DFT results

formula; space group; method; result
Ta₆Hf₂N₉; Amm2, #38; r2SCAN; bulk modulus B 259 GPa
Zn₂MgS₃; Cmc2₁, #36; r2SCAN; "modulus of elasticity in shear 29 GPa; Young's modulus E 76 GPa"